Calculated properties

Crystal & Symmetry & Method & Result \\
\hline
AsIn$_4$P$_2$Sb & I-4, #82 & GFN1-xTB (tight binding) & average volume per atom 28.6 Å3/atom \\
intermetallic Ta$_2$Mo$_3$Ni & R-3m, #166 & PET-OMat-S (machine-learned potential) & elastic stiffness coefficient c$_{44}$ 62.33 GPa; highest Gamma-point phonon wavenumber of the calculated cell 336.4 cm-1; VRH Poisson's ratio 0.360; longitudinal acoustic velocity (polycrystalline average) 4.967 km s⁻¹; v$_t$ (polycrystal) 2.321 km s⁻¹; Debye temperature Θ$_D$ from the average sound velocity 308.5 K \\